* In₂Al₂S₅O (C2), (100) slab, 18.1 Å thick film: HSE06@PBE computed E_gap 1.8 eV
* CoCu2 (Fm-3m), (110) surface, 9.8 Å film: PBE computed E_gap 0.0 eV
* Nb₃CN₂ (Immm), (010) slab, 6.6 Å thick film: PBE computed E_gap 0.0 eV
* Sn₂SiGe₃N₈ (Pm): HSE06 computed E_gap 2.8 eV
* Bi2SSeTe (R3m), sheet, 2 layers: HSE06@PBE computed E_gap 0.8 eV
* ordered Sn₀.₅Si₀.₅O₂ (P2₁/c), (010) slab, 9.1 Å thick film: RPBE+D3 computed E_gap 2.0 eV
* Na₂S, (111) slab, ≈11 Å thick, Na → Ag substitution at the outermost Na sites: HSE06@PBE computed E_gap 1.8 eV
* c-TiS₂: HSE06 computed E_gap 0.2 eV [expt.: TiS2 (1T, P-3m1): band gap = 0.17 eV]